## In2Ga2AlSb5 (R3m), cadmium-for-aluminum substitution (CdAl), 1 in 4
PET-OMat-S (machine-learned potential) results
substitution energy: 0.39 eV

## NbW2MoSe8 (P-6m2), arsenic-for-selenium substitution (AsSe) (site 3 of 4), 1 in 24
SevenNet-0 (machine-learned potential) results
remark: doubtful: it includes the strain energy of another functional's geometry
substitution energy: 0.88 eV

## HfTiO4 (P21/m), nitrogen-for-oxygen substitution (NO) (next to 1 Ti), 1 in 32
r²SCAN results
remark: doubtful: it includes the strain energy of another functional's geometry
substitution energy: 5.23 eV

## Ag2ZnSiO4 (Pc), Ga substituting for Si, 1 in 4
r2SCAN+rVV10 results
remark: doubtful: it includes the strain energy of another functional's geometry
substitution energy: 4.93 eV

## Ge7C (P-43m), boron-for-carbon substitution (BC), 1 in 4
GGA-PBEsol results
substitution energy: -1.58 eV

## Al7Te10 (R32), silicon-for-aluminum substitution (SiAl) (site 3 of 3), 1 in 14
GGA-PBEsol results
substitution energy: 1.66 eV

## MnB2 (P6/mmm), iron-for-manganese substitution (FeMn), 1 in 8
MACE-MPA-0 (machine-learned potential) results
substitution energy: 0.83 eV

## SnGe2 (P3m1), indium-for-tin substitution (InSn) (site 2 of 2), 1 in 8
GGA-PBEsol results
substitution energy: 0.28 eV

## Cu2GaBi (P-6m2), Pb substituting for Bi, 1 in 8
PET-OMat-S (machine-learned potential) results
substitution energy: 0.05 eV

## rutile MnF2 (P42/mnm), iron-for-manganese substitution (FeMn), 1 in 8
GGA-PBEsol results
remark: doubtful: it includes the strain energy of another functional's geometry
substitution energy: 1.19 eV

## Sn2PtSSe5 (P3m1), arsenic-for-sulfur substitution (AsS), 1 in 4
rev-vdW-DF2 results
substitution energy: 0.38 eV

## Ga2AlP2Sb (Imm2), Fe substituting for Ga (next to 2 P and 2 Sb), under -2.25% of biaxial strain in the (001) plane ({001} on the underlying tetragonal axes), 1 in 10
r²SCAN results
remark: doubtful: it includes the strain energy of another functional's geometry
substitution energy: 1.31 eV